{"compound": "Na5HF4", "space_group": "C2/m", "method": "PET-MAD-S 1.6 (machine-learned potential)", "remark": "without LO-TO splitting", "highest phonon wavenumber at q = 0 (without LO–TO splitting) [cm⁻¹]": 831}
{"compound": "C2N2Se", "space_group": "Cmce", "system": "under an applied pressure of 6 GPa", "method": "rVV10", "remark": "without LO-TO splitting", "highest phonon wavenumber at q = 0 (without LO–TO splitting) [cm⁻¹]": 2213}
{"compound": "BiNiPZr2", "space_group": "P63/mmc", "method": "MACE-MPA-0 (machine-learned potential)", "remark": "without LO-TO splitting", "highest phonon wavenumber at q = 0 (without LO–TO splitting) [cm⁻¹]": 412}
{"compound": "CaMnP2Ti", "space_group": "I-4m2", "method": "PET-OMat-S (machine-learned potential)", "remark": "doubtful: it relaxed to a cell whose proportions differ from the given one's by over 8%; without LO-TO splitting", "highest phonon wavenumber at q = 0 (without LO–TO splitting) [cm⁻¹]": 392}
{"compound": "BaGeIn4Si2", "space_group": "P4/mmm", "method": "SevenNet-0 (machine-learned potential)", "remark": "without LO-TO splitting", "highest phonon wavenumber at q = 0 (without LO–TO splitting) [cm⁻¹]": 318}
{"compound": "C18H4Cl4As4S4", "space_group": "P-1", "system": "under an applied pressure of 0.5 GPa", "method": "r²SCAN+D3(BJ)", "remark": "without LO-TO splitting", "highest phonon wavenumber at q = 0 (without LO–TO splitting) [cm⁻¹]": 3189}
{"compound": "BaLuMn2O6", "space_group": "P4/mmm", "method": "MACE-MPA-0 (machine-learned potential)", "remark": "without LO-TO splitting", "highest phonon wavenumber at q = 0 (without LO–TO splitting) [cm⁻¹]": 536}
{"compound": "CoPbRhTi", "space_group": "F-43m", "method": "HSE06", "remark": "not the ground state; without LO-TO splitting", "highest phonon wavenumber at q = 0 (without LO–TO splitting) [cm⁻¹]": 208}
{"compound": "Mg2ZrCu4Ge", "space_group": "P4/mmm", "method": "HSE06", "remark": "without LO-TO splitting", "highest phonon wavenumber at q = 0 (without LO–TO splitting) [cm⁻¹]": 303}
{"compound": "CuLaMnP2", "space_group": "F222", "method": "MACE-MPA-0 (machine-learned potential)", "remark": "without LO-TO splitting", "highest phonon wavenumber at q = 0 (without LO–TO splitting) [cm⁻¹]": 293}
{"compound": "Ti3Pt2NiSi3", "space_group": "P3m1", "method": "PET-OMat-S (machine-learned potential)", "remark": "without LO-TO splitting", "highest phonon wavenumber at q = 0 (without LO–TO splitting) [cm⁻¹]": 345}
{"compound": "H6LiNa2V", "space_group": "Fm-3m", "method": "PET-OMat-S (machine-learned potential)", "remark": "without LO-TO splitting", "highest phonon wavenumber at q = 0 (without LO–TO splitting) [cm⁻¹]": 1626}
{"compound": "C4H21NO6", "space_group": "P21/m", "system": "under an applied pressure of 2 GPa", "method": "rVV10", "remark": "without LO-TO splitting", "highest phonon wavenumber at q = 0 (without LO–TO splitting) [cm⁻¹]": 3296}
{"compound": "AuPRu", "space_group": "F-43m", "method": "PBEsol", "remark": "without LO-TO splitting", "highest phonon wavenumber at q = 0 (without LO–TO splitting) [cm⁻¹]": 286}
{"compound": "Nb2RhTa3", "space_group": "P4/mmm", "method": "SevenNet-l3i5 (machine-learned potential)", "remark": "without LO-TO splitting", "highest phonon wavenumber at q = 0 (without LO–TO splitting) [cm⁻¹]": 196}
{"compound": "B2 YZn", "method": "PET-OMat-S (machine-learned potential)", "remark": "without LO-TO splitting", "highest phonon wavenumber at q = 0 (without LO–TO splitting) [cm⁻¹]": 137}
{"compound": "CuZr", "space_group": "Pm-3m", "system": "ε_[111] = +3%, uniaxial", "method": "MACE-MPA-0 (machine-learned potential)", "remark": "without LO-TO splitting", "highest phonon wavenumber at q = 0 (without LO–TO splitting) [cm⁻¹]": 136}
{"compound": "CsScH2P2O8", "space_group": "P21/c", "system": "+1.5% uniaxial strain along [100]", "method": "r2SCAN", "remark": "without LO-TO splitting", "highest phonon wavenumber at q = 0 (without LO–TO splitting) [cm⁻¹]": 3628}
{"compound": "GeMnTaV", "space_group": "F-43m", "method": "MACE-MPA-0 (machine-learned potential)", "remark": "without LO-TO splitting", "highest phonon wavenumber at q = 0 (without LO–TO splitting) [cm⁻¹]": 225}
{"compound": "Sc6Sb4SeS", "space_group": "C2", "method": "PET-MAD-S 1.6 (machine-learned potential)", "remark": "without LO-TO splitting", "highest phonon wavenumber at q = 0 (without LO–TO splitting) [cm⁻¹]": 246}
{"compound": "Bi2SiN2O2", "space_group": "P-3m1", "method": "MACE-MPA-0 (machine-learned potential)", "remark": "without LO-TO splitting", "highest phonon wavenumber at q = 0 (without LO–TO splitting) [cm⁻¹]": 1087}
{"compound": "Cu4SnZn", "space_group": "P-1", "method": "PET-OMat-S (machine-learned potential)", "remark": "without LO-TO splitting", "highest phonon wavenumber at q = 0 (without LO–TO splitting) [cm⁻¹]": 205}
{"compound": "C14H8S6", "space_group": "P21/c", "system": "under an applied pressure of 1 GPa", "method": "PET-OMat-S+D3(BJ) (machine-learned potential)", "remark": "without LO-TO splitting", "highest phonon wavenumber at q = 0 (without LO–TO splitting) [cm⁻¹]": 3193}
{"compound": "Ni4PdPt2", "space_group": "C2/m", "method": "PET-OMat-S (machine-learned potential)", "remark": "without LO-TO splitting", "highest phonon wavenumber at q = 0 (without LO–TO splitting) [cm⁻¹]": 252}